First-principles data

Formula & Space group & System & Theory & Remark & Result \\
\hline
Mg5VO6 & C2/m & (010) surface, 13.4 Å film & r2SCAN+D3(BJ)-ATM & - & work function 3.29 eV \\
K₂O₂Pb & P1̄ & F_{O} center (site 1 of 4), 1 in 16 & DD-r2SCANH & doubtful: the result may have an error that comes from the set-up or the analysis & largest spin moment on one atom 0.082 μB \\
ordered Ta₀.₅Nb₀.₅W & F4̄3m & Ti_{Nb} center, 1 in 8 & MS0 & doubtful: it includes the strain energy of another functional's geometry & substitution energy 0.17 eV \\
InSiTe3 & - & sheet & SCAN+rVV10 & - & electron affinity 4.44 eV \\